DFT results

Crystal	Symmetry	System	Theory	Remark	Result
Ti2CuAl8	P4/mmm	-	PBEsol+SOC	-	calculated band gap 0.00 eV
Ti4O	Pm-3m	-	PBEsol	-	density of states within about 0.4 eV of the Fermi level 0.886 states/eV per atom
LuZrPd2Sb2	P-3m1	using the LaZrPd2Sb2 cell parameters	PBEsol	-	calculated band gap 0.00 eV
Zn6GeO8	Fm-3m	-	PBEsol	doubtful	static dielectric constant 18.3